Crystal & Symmetry & Method & Remark & Na₂MnCl₄–Na₂NiCl₄ mixing energy (Pbam endmembers as reference) [meV atom⁻¹] \\
\hline
monoclinic Na₄MnNiCl₈ & P2/m, #10 & WC+U & doubtful: it includes the strain energy of another functional's geometry & 1.251 \\